First-principles data

We ran GGA-PBEsol on a neutral Ge-on-Ga antisite (Ge_Ga) in Mn4GaGe3 (R3, no. 146) (32-site supercell) and found that its average outward displacement of the defect's nearest neighbors is -0.004 Å and its maximum change in position of a host atom is 0.038 Å.

We ran r²SCAN on a neutral As-on-Ga antisite (As_Ga) (site 1 of 4) in In3Ga4AsSb6 (P1, no. 1) (28-site supercell) and found that its average outward displacement of the defect's nearest neighbors is 0.095 Å and its maximum change in position of a host atom is 0.169 Å.

When a neutral Zn vacancy (V_Zn) in CaMgZn2Al2 (P-3m1, no. 164) (36-site supercell) is calculated with r²SCAN, the average outward displacement of the defect's nearest neighbors is -0.225 Å and the maximum change in position of a host atom is 0.451 Å.

When a neutral Zr-on-Hf antisite in ScHfZr2 (P4/mmm) (32-atom cell) is calculated with r²SCAN, the average outward displacement of the defect's nearest neighbors is 0.013 Å and the maximum change in position of a host atom is 0.015 Å.

We ran r²SCAN on a neutral Pt vacancy (V_Pt) (site 1 of 5) in Sc3TaPt12 (P4/mmm, no. 123) (32-site supercell) and found that its average outward displacement of the defect's nearest neighbors is -0.017 Å and its maximum change in position of a host atom is 0.028 Å.

We ran r²SCAN on a neutral Ge vacancy (V_Ge) (site 3 of 7) in SnGe11 (Pmm2, no. 25) (24-site supercell) and found that its average outward displacement of the defect's nearest neighbors is -0.557 Å and its maximum change in position of a host atom is 2.228 Å.

We ran r²SCAN on a neutral vanadium vacancy (Vac_V) in VB3 (R-3m, no. 166) (32-site supercell) and found that its average outward displacement of the defect's nearest neighbors is -0.004 Å and its maximum change in position of a host atom is 0.055 Å.

We ran r²SCAN on a neutral Hf vacancy (V_Hf) (site 3 of 3) in Hf3Zr2C3N2 (P1, no. 1) (30-site supercell) and found that its average outward displacement of the defect's nearest neighbors is 0.127 Å and its maximum change in position of a host atom is 0.135 Å.